compound & symmetry & measured & functional & density [g/cm³] & energy above competing phases [meV/atom] & cohesive energy [eV/atom] \\
\hline
LiBO2 & P41212 & LiBO2 (phase not stated): density = 2.18 g/cm³ (298 K, monoclinic) & DFT (r2SCAN) & 2.85 & 17 & 5.91 \\